Simulation summary

Compound	System	Method	Voronoi spin population of the atom [electrons]
Si	complex formed by the Fe interstitial and Zn at a substitutional site, charge -1, spin 3/2, about C3v symmetry, nucleus: Si with 4 Si at 2.35 to 2.39 Å and 1 Fe at 2.80 Å, 2.8 Å from the atom with the most spin, mean of 3 alike	DD-PBE0 on HSE06 geometries	-0.018